DFT results

1. C₁₆H₁₅NO₄S [P1̄]: r2SCAN+rVV10 mean C Bader volume 9.7 Å^3, mean H Bader volume 5.8 Å^3, mean O Bader volume 15.8 Å^3, mean N Bader volume 12.7 Å^3, mean S Bader volume 15.8 Å^3
2. sodium yttrium neptunium sulfide (Na₃YNp₂S₆) [C2/m]: r²SCAN mean Na Bader volume 9.5 Å^3, mean Y Bader volume 14.6 Å^3, mean Np Bader volume 20.9 Å^3, mean S Bader volume 33.1 Å^3
3. iridium indium boride (Ir₆InB₅) [C2/m]: r²SCAN mean Ir Bader volume 17.0 Å^3, mean In Bader volume 15.6 Å^3, mean B Bader volume 6.8 Å^3
4. indium gallium arsenide (InGa₇As₈) [F4̄3m]: r²SCAN mean In Bader volume 21.9 Å^3, mean Ga Bader volume 16.9 Å^3, mean As Bader volume 29.3 Å^3
5. Sc₁₁Rh₄Al₉ intermetallic [Cmmm]: r²SCAN mean Sc Bader volume 11.9 Å^3, mean Rh Bader volume 25.7 Å^3, mean Al Bader volume 23.9 Å^3
6. Y₂AuIn intermetallic [Amm2]: r²SCAN mean Y Bader volume 17.4 Å^3, mean Au Bader volume 34.5 Å^3, mean In Bader volume 33.6 Å^3
7. Y₃Co₄Al₄ intermetallic [I4̄3m]: r²SCAN mean Y Bader volume 16.6 Å^3, mean Co Bader volume 22.5 Å^3, mean Al Bader volume 13.3 Å^3
8. Ir₂AuSn₄ intermetallic [R3̄m]: r²SCAN mean Ir Bader volume 23.1 Å^3, mean Au Bader volume 23.9 Å^3, mean Sn Bader volume 19.6 Å^3
9. lanthanum rhodium arsenide (LaRhAs) [I4₁md]: r²SCAN mean La Bader volume 21.4 Å^3, mean Rh Bader volume 22.2 Å^3, mean As Bader volume 22.5 Å^3
10. Co₃TeO₈ [R3̄m]: r2SCAN+U+rVV10 mean Co Bader volume 7.2 Å^3, mean Te Bader volume 8.8 Å^3, mean O Bader volume 12.0 Å^3
11. Sr2Au6ZnGe [C2/m]: r²SCAN mean Sr Bader volume 19.7 Å^3, mean Au Bader volume 26.4 Å^3, mean Zn Bader volume 14.3 Å^3, mean Ge Bader volume 18.4 Å^3
12. BaGeRuO5 [C2/c]: r²SCAN mean Ba Bader volume 22.5 Å^3, mean Ge Bader volume 8.0 Å^3, mean Ru Bader volume 11.1 Å^3, mean O Bader volume 13.6 Å^3
13. AcCr4Se8 [R-3m]: r2SCAN+rVV10 mean Cr Bader volume 10.5 Å^3, mean Ac Bader volume 26.8 Å^3, mean Se Bader volume 31.8 Å^3
14. vanadium iron boride (VFeB) [Pmma]: r²SCAN mean V Bader volume 8.6 Å^3, mean Fe Bader volume 10.9 Å^3, mean B Bader volume 8.9 Å^3
15. Ca₂Rh₂GeSi [P4mm]: r²SCAN mean Ca Bader volume 15.0 Å^3, mean Rh Bader volume 19.5 Å^3, mean Ge Bader volume 26.5 Å^3, mean Si Bader volume 23.7 Å^3
16. Zr₅SiBi₃ [P6₃/mcm]: r²SCAN mean Zr Bader volume 17.0 Å^3, mean Si Bader volume 21.8 Å^3, mean Bi Bader volume 30.8 Å^3
17. C9H3N3 [P21]: r2SCAN+rVV10 mean C Bader volume 10.1 Å^3, mean H Bader volume 5.3 Å^3, mean N Bader volume 23.4 Å^3
18. silver titanium selenide (Ag₄TiSe₄) [I4̄2m]: r2SCAN+rVV10 mean Ag Bader volume 22.7 Å^3, mean Ti Bader volume 10.9 Å^3, mean Se Bader volume 29.2 Å^3
19. rubidium magnesium mercury iodide (Rb₂MgHgI₆) [P1]: r2SCAN+rVV10 mean Rb Bader volume 32.1 Å^3, mean Mg Bader volume 7.0 Å^3, mean Hg Bader volume 25.9 Å^3, mean I Bader volume 52.2 Å^3
20. ScMgZrIn [Pmmm]: r²SCAN mean Sc Bader volume 14.3 Å^3, mean Mg Bader volume 9.3 Å^3, mean Zr Bader volume 28.0 Å^3, mean In Bader volume 37.1 Å^3
21. magnesium manganese oxide (MgMn₂O₄) [Cm]: r2SCAN+U mean Mg Bader volume 4.9 Å^3, mean Mn Bader volume 8.6 Å^3, mean O Bader volume 13.3 Å^3
22. Ca2Ni4PtGe3 [P-4m2]: r²SCAN mean Ca Bader volume 12.8 Å^3, mean Ni Bader volume 14.8 Å^3, mean Pt Bader volume 21.9 Å^3, mean Ge Bader volume 18.5 Å^3
23. Ti3O3N2 [Cmc21]: r²SCAN mean Ti Bader volume 7.3 Å^3, mean O Bader volume 13.3 Å^3, mean N Bader volume 15.0 Å^3
24. titanium vanadium silicide (Ti₅V₅Si₆) [Amm2]: r²SCAN mean Ti Bader volume 11.4 Å^3, mean V Bader volume 10.8 Å^3, mean Si Bader volume 18.9 Å^3